Q: What does EAM (force field) give for monoclinic Fe2Ni5 (C2/c)?
A: The bulk modulus is 142 GPa.

Task: estimate the rigid-ion Morse (force field) result for cubic NiAl2O4 (Fd-3m).
Answer: bulk modulus 223 GPa

Task: estimate the r²SCAN result for trigonal RbCdSbBr6 (P312).
Answer: bulk modulus 13 GPa

Q: What does PET-OMat-S (machine-learned potential) give for monoclinic Pt2SnGeSe2 (P2_1)?
A: The bulk modulus is 108 GPa.

Q: What does PET-OMAD-S (machine-learned potential) give for trigonal Pt3GeBi5 (P31m)?
A: The bulk modulus is 64 GPa.

Task: estimate the MACE-MPA-0 (machine-learned potential) result for orthorhombic Ba5S4Te (Immm).
Answer: bulk modulus 41 GPa

Q: What does PET-OMat-S (machine-learned potential) give for Zr3CrO (Cmcm)?
A: The bulk modulus is 102 GPa.

Q: What does PET-OMAD-S (machine-learned potential) give for monoclinic Li4Sr4As3P (Pm)?
A: The bulk modulus is 40 GPa.

Task: estimate the MACE-MPA-0 (machine-learned potential) result for monoclinic Cd2Hg2ZnS5 (Cm).
Answer: bulk modulus 52 GPa

Task: estimate the GGA-PBEsol result for orthorhombic CsRbAgP (Ama2).
Answer: bulk modulus 21 GPa

Task: estimate the MACE-MPA-0 (machine-learned potential) result for tetragonal Mn2Fe4Pt3Ni3 (P4mm).
Answer: bulk modulus 181 GPa

Q: What does HSE06 give for tetragonal VMoNi8 (P4/m)?
A: The bulk modulus is 237 GPa.

Task: estimate the SevenNet-l3i5+D3(BJ) (machine-learned potential) result for monoclinic Cd8O2SeS5 (Pm).
Answer: bulk modulus 64 GPa

Q: What does GGA-PBEsol give for tetragonal MgHgTe2 (I-42d)?
A: The bulk modulus is 39 GPa.

Task: estimate the PET-OMAD-S (machine-learned potential) result for Ti2TaGe2 (P4/mbm).
Answer: bulk modulus 152 GPa

Q: What does PET-OMAD-S (machine-learned potential) give for orthorhombic Si2GeSn (Ama2)?
A: The bulk modulus is 63 GPa.

Task: estimate the PET-OMAD-S (machine-learned potential) result for orthorhombic CsCuCdS2 (Cmme).
Answer: bulk modulus 21 GPa

Q: What does EAM (force field) give for trigonal Co5Cu2 (P3m1)?
A: The bulk modulus is 160 GPa.

Q: What does GGA-PBEsol give for tetragonal HfRuPtSi2 (I-4m2)?
A: The bulk modulus is 214 GPa.

Q: What does HSE06 give for trigonal Hf3ZrAl2 (P-3m1)?
A: The bulk modulus is 115 GPa.

Q: What does GGA-PBEsol give for Mg2CdZnO4 (I-42m)?
A: The bulk modulus is 121 GPa.

Q: What does MACE-MPA-0 (machine-learned potential) give for hexagonal Ti3Nb3GeSi2 (P-62m)?
A: The bulk modulus is 178 GPa.

Q: What does GGA-PBEsol give for tetragonal CsNaHgTe2 (I-4m2)?
A: The bulk modulus is 19 GPa.

Task: estimate the PET-OMat-S+D3(BJ) (machine-learned potential) result for monoclinic La8Te3S9 (C2).
Answer: bulk modulus 38 GPa